DFT results

Compound & Space group & Case & Theory & Remark & Cell volume per atom [Å³ per atom] \\
\hline
AgCuCaSi2 & I-4m2, #119 & - & r2SCAN & - & 17.6 \\
LiLa2FeO6 & R-3 & - & r2SCAN+rVV10 & not the ground state & 11.1 \\
Ba4SiGeO8 & Pmn21, #31 & P = 4 GPa & r2SCAN+D3(BJ) & - & 15.5 \\
GeSnSTe & C2/m, #12 & - & HSE06 & - & 25.8 \\
AlGa4N2As3 & R3m, #160 & -0.5% biaxial strain parallel to (0001) & PBEsol & - & 17.7 \\
CaLiTeI & R3m, #160 & - & PBEsol & - & 38.6 \\
SnSi3 & P-6m2, #187 & - & LDA & - & 22.7 \\
LiNa3Cs2AsP & Pm, #6 & - & HSE06 & - & 31.4 \\